Task: estimate the r2SCAN+rVV10 result for a gain peak (mostly the twist of CH2 bonded to two C) in the infrared difference spectrum (after less before, reacting groups only, field normal to the surface, 20 cm-1 line width) of the step Ru(chd)(CO)3 → Ru(chd)(CO)2* + CO (chd = 1,3-cyclohexadiene) on hydroxylated (101) face of α-cristobalite SiO2 with 4.9 OH nm⁻² present as single silanols (1.6 nm² cell) (remark: such values missed their lab check in r2SCAN+rVV10; the product may have lower forms).
Answer: vibrational frequency in the harmonic approximation 1206 1/cm